Calculated properties

We ran GGA-PBEsol on a V(Zr)⁰ center in Zr₃SnTe₈ (No. 186) (24-atom supercell, elemental reference states) and found that its E_form is 3.21 eV. When a Cu(Pd)⁰ center (5-fold site) in La₂Pd₃CuAl₄ (No. 115) (30-atom supercell, elemental reference states) is calculated with HSE (remark: doubtful: it includes the strain energy of another functional's geometry), the E_form is 1.50 eV. When a La(Ca)⁰ center in CaLaN₄ (No. 5) (24-atom supercell, elemental reference states) is calculated with HSE (remark: doubtful: it includes the strain energy of another functional's geometry), the E_form is -1.42 eV. We ran MACE-MPA-0 (machine-learned potential) on a Cᵢ⁰ center in Nb₅S₂ (No. 2) (supercell size: 28 atoms, chemical potential limit: S-rich) and found that its E_form is -0.61 eV. When a V(In)⁰ center (site 3 of 6) in In₆GaP₅As₂ (No. 8) (42-atom supercell, elemental reference states) is calculated with rMS-RPBEl (remark: doubtful: it includes the strain energy of another functional's geometry), the E_form is 2.80 eV. When a V(Zn)⁰ center (site 6 of 6) in HgZn₃S₄ (No. 160) (48-atom supercell, elemental reference states) is calculated with LDA (remark: doubtful: it includes the strain energy of another functional's geometry), the E_form is 3.79 eV. We ran GGA-PBEsol on a neutral Al vacancy in NaTl2AlF6 (Fm-3m) (40-atom cell, from the pure elements) and found that its E_form is 12.20 eV. When a V(Ge)⁰ center (site 3 of 3) in Ge₃Si₆C (No. 44) (50-atom supercell, elemental reference states) is calculated with PET-OMAD-S (machine-learned potential), the E_form is 2.03 eV. We ran r²SCAN on a neutral In vacancy in ZnBiInS4 (Imma) (28-atom cell, from the pure elements) and found that its E_form is 4.52 eV. We ran GGA-PBEsol on a Mn(Pd)⁰ center in MnPd₂Ga (No. 139) (32-atom supercell, elemental reference states) and found that its E_form is 1.37 eV. When a Ga(Ir)⁰ center in BaIrGa₆ (No. 123) (32-atom supercell, elemental reference states) is calculated with PET-MAD-S 1.6 (machine-learned potential), the E_form is 1.08 eV. We ran HSE06+D3(BJ) on a neutral Mo vacancy (next to 2 S, 2 Se and 2 Te) in Mo3S3Se2Te (P1) (36-atom cell, from the pure elements) (remark: doubtful: it includes the strain energy of another functional's geometry) and found that its E_form is 6.04 eV. When a neutral Cd vacancy in CdHgTe2 (P21/c) (32-atom cell, from the pure elements) is calculated with HSE06+D3(BJ) (remark: doubtful: it includes the strain energy of another functional's geometry), the E_form is 2.67 eV. When a neutral Ni vacancy (next to 4 Co, 2 Cu and 6 Ni) in CoNi4Cu3 (P2/m) (32-atom cell, from the pure elements) is calculated with SevenNet-l3i5 (machine-learned potential), the E_form is 1.46 eV. When a V(Pt)⁰ center (site 1 of 2) in TaPt (No. 51) (supercell size: 24 atoms, chemical potential limit: Ta-rich) is calculated with GAM (remark: doubtful: it includes the strain energy of another functional's geometry), the E_form is 3.61 eV. We ran r²SCAN+rVV10 on a V(Al)⁰ center (site 2 of 2) in Ga₃Al₄N₇ (No. 12) (42-atom supercell, elemental reference states) (remark: doubtful: it includes the strain energy of another functional's geometry) and found that its E_form is 7.80 eV.